Simulation summary

compound	symmetry	system	method	remark	highest zone-center phonon [cm⁻¹]
SnTa₂Te₄	Imm2	-	PET-OMat-S (machine-learned potential)	without LO-TO splitting	208
VZnCd2Pb3	C2/m	-	DFT (PBEsol)	not the ground state; without LO-TO splitting	157
IrVCaGe₂	I4̄m2	-	SevenNet-l3i5 (machine-learned potential)	without LO-TO splitting	254
Cd3MnS3Se	P4/mmm	-	PET-OMat-S (machine-learned potential)	not the ground state; without LO-TO splitting	234
Sn₄CuAg₂Co	P3m1	-	PET-OMat-S (machine-learned potential)	without LO-TO splitting	219
CuRhMnHf	P4̄2m	-	PET-OMat-S (machine-learned potential)	without LO-TO splitting	227
IrCoLa	Imma	at 20 GPa	r2SCAN meta-GGA	without LO-TO splitting	278
Sn₂Al₃RhLa₃	P6̄2m	-	PET-MAD-S 1.6 (machine-learned potential)	without LO-TO splitting	286
Co₅Ti	F4̄3m	-	PET-OMat-S (machine-learned potential)	without LO-TO splitting	390
Al₃In₅As₄Sb₄	R3m	-	PET-OMAD-S (machine-learned potential)	without LO-TO splitting	349
Ga₄InAs₅	Cm	-	MACE-MPA-0 (machine-learned potential)	without LO-TO splitting	245
LiLaRu2O6	P4/mmm	-	SevenNet-l3i5 (machine-learned potential)	without LO-TO splitting	656
C₂₀H₈N₂S₄	P2₁	at 6 GPa	PET-OMAD-S+D3(BJ) (machine-learned potential)	without LO-TO splitting	3200
Ti₄Sn₃SrO₁₂	Amm2	-	MACE-MPA-0+D3(BJ) (machine-learned potential)	without LO-TO splitting	815
SrPtCu4	P-6m2	-	PET-OMat-S (machine-learned potential)	without LO-TO splitting	229
AlPt₅Ti₄	P4/mmm	-	PET-OMat-S (machine-learned potential)	without LO-TO splitting	326
Al₄Ni₃Rh	P4/mmm	-	SevenNet-0 (machine-learned potential)	without LO-TO splitting	365
Li2BrI	P4/mmm	-	PBEsol+D3	without LO-TO splitting	315
Ti₂HfN₃	P2₁/m	-	MACE-MPA-0 (machine-learned potential)	without LO-TO splitting	552
Zn₁₀NiMg	Imm2	-	PET-OMat-S (machine-learned potential)	without LO-TO splitting	281
Ru₃LiC	Pm3̄m	-	SevenNet-l3i5 (machine-learned potential)	without LO-TO splitting	572
Ag₂SrBaP₂	P3̄m1	-	MACE-MPA-0 (machine-learned potential)	without LO-TO splitting	210
CaSrPBr	R3m	-	DFT (PBEsol)	without LO-TO splitting	252
YCaNa₃S₄	P4̄3m	on the lattice of Na3CaYSe4	DFT (PBEsol)	without LO-TO splitting	257